DFT results

1. VBF₅ in C2/c: r2SCAN+U formation energy -3.0 eV/atom
2. Cu2HgSnTeSe3 in Cm: r2SCAN+rVV10 formation energy -0.3 eV/atom
3. titanium(II) sulfide in P6₃/mmc: DFT-r2SCAN formation energy -1.6 eV/atom [experimental value: formation enthalpy -65 kcal/mol (298 K)]
4. neodymium gallium borate in R32: DFT-r2SCAN formation energy -2.6 eV/atom